Simulation summary

We ran SevenNet-l3i5 (machine-learned potential) on a neutral Mg-on-Pt antisite (site 3 of 5) in Mg3ScPt12 (space group P4/mmm) (32-atom cell, from the pure elements) and found that its defect formation energy is -0.75 eV. We ran r2SCAN+rVV10 on a neutral O-site vacancy (site 3 of 6) in triclinic CsP2H3O6 (space group #2) (24-atom simulation cell, with respect to the elemental phases) and found that its defect formation energy is 4.38 eV. When a neutral S antisite on the Mo site in hexagonal TiMo2TaS8 (space group #187) (36-atom simulation cell, with respect to the elemental phases) is calculated with BEEF-vdW (remark: doubtful: it includes the strain energy of another functional's geometry), the defect formation energy is 5.38 eV. When a neutral Au-on-Ni antisite in HfNi4Au (space group F-43m) (24-atom cell, from the pure elements) is calculated with PBEsol, the defect formation energy is 0.74 eV. We ran HSE06 on a neutral Nb-site vacancy (site 1 of 2) in monoclinic Ti4TaNb3C8 (space group #12) (48-atom simulation cell, with respect to the elemental phases) (remark: doubtful: it includes the strain energy of another functional's geometry) and found that its defect formation energy is 6.26 eV. When a neutral As-on-Al antisite in In5AlAs6 (space group P-1) (48-atom cell, from the pure elements) is calculated with r2SCAN, the defect formation energy is 0.85 eV. We ran r2SCAN on a neutral Sc vacancy in LaSc2O4 (space group Fd-3m) (56-atom cell, from the pure elements) (remark: doubtful) and found that its defect formation energy is 0.58 eV. When a neutral Al-on-In antisite in MgInAl (space group P4/nmm) (54-atom cell, from the pure elements) is calculated with PBEsol, the defect formation energy is 0.30 eV.